Computed values

With rev-vdW-DF2, we obtain for atomic I adsorbed on Si-terminated CoSi2(111) precovered with 0.7 iPr-dad per nm² (1.49 nm² cell, iPr-dad: 1,4-diisopropyl-1,4-diazabutadiene) a minimum adsorbate–surface I–Co distance of 2.68 angstrom and a minimum adsorbate–surface I–Si distance of 2.83 angstrom.